Calculated properties

TiCu2 [P6/mmm], Zr substituting for Ti, 1 in 9 by r²SCAN → substitution energy 0.08 eV
Ga<sub>2</sub>AlBN<sub>4</sub> [P-42m, tetragonal], silicon atom occupying a boron lattice site, sublattice concentration 1/4 by r²SCAN+SOC → substitution energy 0.68 eV
InAl5 [P4/mmm], Ge substituting for Al (site 1 of 3), 1 in 20 by LDA (remark: doubtful: it includes the strain energy of another functional's geometry) → substitution energy 0.20 eV
Ga<sub>5</sub>BAs<sub>6</sub> [P1, triclinic], silicon atom occupying an arsenic lattice site (site 5 of 6), sublattice concentration 1/24 by HSE06 (remark: doubtful) → substitution energy 1.28 eV
MgHfPd<sub>2</sub> [P6<sub>3</sub>/mmc, hexagonal], copper atom occupying a palladium lattice site, sublattice concentration 1/16 by SCAN+rVV10 (remark: doubtful: it includes the strain energy of another functional's geometry) → substitution energy 1.08 eV
MgCd<sub>4</sub>S<sub>3</sub>Se<sub>2</sub> [Cm, monoclinic], lead atom occupying a cadmium lattice site (site 4 of 4), sublattice concentration 1/16 by HSE06 → substitution energy 1.06 eV
CrCoGe [P6<sub>3</sub>/mmc, hexagonal], aluminum atom occupying a germanium lattice site, sublattice concentration 1/12 by rVV10 (remark: doubtful: it includes the strain energy of another functional's geometry) → substitution energy -0.30 eV
BaPdGeSi2 [#107], substitutional Pb impurity at the Ge site (Pb_Ge), 1 in every 5 substituted by PET-OMat-S (machine-learned potential) → substitution energy 0.55 eV
TaNiSi [R-3m, rhombohedral], germanium atom occupying a silicon lattice site, sublattice concentration 1/8 by PBEsol → substitution energy 0.47 eV
YBiO<sub>3</sub> [C2/c, monoclinic], zirconium atom occupying a bismuth lattice site, sublattice concentration 1/8 by PBEsol → substitution energy -4.50 eV
Ta2NbMo5 [I4/mmm], Ti substituting for Nb, 1 in 4 by HSE06 → substitution energy 0.25 eV
Ag<sub>2</sub>In<sub>2</sub>SSe<sub>3</sub> [C2, monoclinic], antimony atom occupying a sulfur lattice site, sublattice concentration 1/4 by MACE-MPA-0 (machine-learned potential) → substitution energy 1.12 eV